Computed values

Q: What does r2SCAN give for ZnCu2Ge2 (space group P3m1)?
A: The crystallographic density Dx is 6.81 g/cc, the energy above the convex hull of competing phases is 24 meV/atom and the N(EF) is 0.19 per eV per atom.

Q: What does r²SCAN+rVV10 give for MoBiSbSe5 (space group P1)?
A: The formation energy per atom is -0.46 eV atom⁻¹.

Q: What does r2SCAN give for RuGdLa3I5 (space group P1)?
A: The K0 is 17 GPa.

Task: estimate the r²SCAN+rVV10 result for TcClF3 (space group P2_1/c).
Answer: average volume per atom 16.9 Å³ per atom

Task: estimate the PBEsol+DMFT at 600 K with U = 4.5 eV and a fixed double counting result for Au3Pd4V2 (space group Immm) (u: 4.5, double counting: fixed, bands: pbesol, kelvin: 600).
Answer: DMFT magnetic-ion character of the band-edge states (lesser of the two edge values, 0 if there is no gap or a broad band defines it) 0.00 %

Q: What does r2SCAN give for RuScAg2O5 (space group P-1)?
A: The formation energy per atom is -1.50 eV atom⁻¹.

Task: estimate the r2SCAN result for ScFe2CaN3 (space group R3m).
Answer: max. atomic moment 2.90 μB, μ0M 0.00 T, absolute DOS spin polarization at EF 0.00 % and magnetic energy difference ΔE = E_other − EFM (lowest-energy other order) -196 meV per magnetic atom

Q: What does r²SCAN+rVV10 give for BiB2Se6 (space group P2/c)?
A: The average volume per atom is 27.6 Å³ per atom.

Q: What does r²SCAN+rVV10 give for orpiment (As2S3) (space group P21/c) (no spin)?
A: The computed Eg^dir is 2.35 eV.
Experiment gives As2S3 (phase not stated) a smallest direct gap of 2.9 eV (single crystal, optical absorption and reflectivity).

Task: estimate the PBEsol result for Co4ZrGe2 (space group P4_2/mnm).
Answer: crystallographic density Dx 8.77 g/cc, energy above the convex hull of competing phases 47 meV/atom and N(EF) 0.99 per eV per atom

Q: What does r2SCAN give for Mg2MoO5 (space group P-1)?
A: The net spin moment is 0.00 μ_B/atom.

Task: estimate the r²SCAN+U result for TiNi2BaO6 (space group P-1).
Answer: crystallographic density Dx 5.80 g/cc and energy above the convex hull of competing phases 44 meV/atom